Crystal; System; Functional; Remark; Energy of the initial state with respect to the neutral dangling bond plus free HF [eV]; Energy at the top of the minimum-energy path relative to the unreacted neutral dangling bond and isolated HF [eV]; Final-state energy, EFS, with the bare neutral dangling bond and HF in the gas phase as the energy zero [eV]; Asymptotic reaction energy (separated reactants to separated products) [eV]
a C dangling bond (backed by three Si) near the interface of SiO2 on the polar faces of 4H-SiC; 0.8 Å into the 4H-SiC from interface 2, the C face, (000-1), of 4H-SiC against SiO2, total charge 0, reaction: C• + HF → C-F + H; RPBE; "one path at one site in one model; not checked against measurements"; 1.27; 3.61; 2.69; 2.47